First-principles data

4H-silicon carbide, B_Si–C_Si complex, 4H polytype, charge +1, on the Si site with 4 C at 1.88 to 1.89 Å; DFT (r2SCAN) (remark: such values missed their lab check; the frozen core may make Si's shifts 10 to 20% too large); initial-state shift in Si 2p core-electron binding energy (ΔCEBE) from its perfect-crystal value, for a single atom 4.4 Å from the defect center: 0.36 eV